| formula | case | functional | remark | ΔSBH for electrons (positive = increase in effective work function) [eV] |
|---|---|---|---|---|
| an O vacancy in a stack of amorphous HfO2 between TiN(001) electrodes | 2.0 Å from the electrode's outer plane at interface 1, at a site bonded to 2 Hf + 1 Ti, 8.6×10¹³ per cm² | PBEsol | one site in one model; only its sign was checked against measurements | -0.04 |
| O interstitial in a monoclinic ZrO2(010) stack sandwiched between TiN(001) electrodes, with 5.5 more O atoms per nm² | located in the electrode at a distance of 2.4 Å from interface #1, areal concentration 9.2×10¹³ cm⁻² | LAK | one site in one model; the defect moves or rebonds away from this site; only its sign was checked against measurements | -0.04 |
| oxygen vacancy in Ru(0001)/amorphous HfO2/Ru(0001) capacitor stack | 2.2 Å from the terminating plane of the electrode at interface 1, local bonding 3 Hf + 1 Ru, density per area 10.5×10¹³ cm⁻² | HSE06 | one site in one model; includes a wider rearrangement of the stack; run without spin; only its sign was checked against measurements | -0.22 |
| interstitial O in a stack of monoclinic HfO2(001) sandwiched between TaC(001) electrodes | 2.1 angstrom from the electrode's outer atomic plane at interface no. 2, 7.5×10¹³ per square centimetre | PBEsol | one site in one model; only its sign was checked against measurements | 0.17 |
| interstitial N in a stack of monoclinic HfO2(001) sandwiched between Ti3AlC(001) electrodes | at interface 1, within the outer electrode plane, coverage 7.5×10¹³ cm⁻² | PBEsol | one site in one model; the oxide holds a little charge at the Fermi level; only its sign was checked against measurements | -0.02 |
| C on O's site in a stack of monoclinic HfO2(010) between W(110) electrodes with 5.6 more O per nm² | 1.5 Å from the electrode's outer plane at interface 1, at a site bonded to 2 Hf + 2 W, 9.4×10¹³ per cm² | HSE06 | one site in one model; only its sign was checked against measurements | 0.11 |
| O vacancy in a stack of orthorhombic Hf0.5Zr0.5O2 between W(001) electrodes | interface 1, 4.1 Å between the site and the outermost electrode plane, in o-phase Hf0.5Zr0.5O2, nearest neighbours 1 Hf and 2 Zr, 7.5·10¹³ cm⁻² | r2SCAN | one site in one model; only its sign was checked against measurements | -0.01 |
| Si occupying one Zr site in a stack of orthorhombic-phase Hf0.5Zr0.5O2 between (111)-oriented TiN electrodes | site 2.1 Å from the electrode's outer plane (interface 1), 6 O neighbours, 6.3×10¹³ /cm² | LAK | one site in one model; the defect moves or rebonds away from this site; includes another atom's leaving its site; includes a wider rearrangement of the stack; the oxide holds a little charge at the Fermi level; only its sign was checked against measurements | 0.08 |
| Si replacing Al in amorphous Al2O3 between molybdenum (110) electrodes | in amorphous Al2O3, 3.1 Å from the outermost electrode layer at interface 1, site with 4 O nearest neighbours, areal density 8.9×10¹³ cm⁻² | HSE06 | one site in one model; only its sign was checked against measurements | -0.33 |
| O vacancy in a TaN(001)/amorphous HfO2/TaN(001) stack | in amorphous HfO2, 3.8 Å from the outermost electrode layer at interface 1, site with 3 Hf nearest neighbours, areal density 8.0×10¹³ cm⁻² | HSE06 | one site in one model; only its sign was checked against measurements | -0.05 |